With B3LYP-D4/C-PCM, we obtain for the transition state in the aqueous cleavage of the Ge-Ge bond of GeH2(GeH3)-GeH3 (a cluster model of germanium) by HF (4 further explicit waters, etchant at 1 mol/L, direct path with no adduct; at this point: Ge-F forms, Ge-Ge breaks and 4 H transfers) (remark: a structure keeps a stray imaginary mode) a Ge–Ge(leaving group) distance of 3.451 Å, a magnitude of the imaginary vibrational frequency of 1074 1/cm, an internuclear distance of the nascent Ge–F bond of 1.856 Å and an attack angle relative to the bond to the leaving group of 173 deg.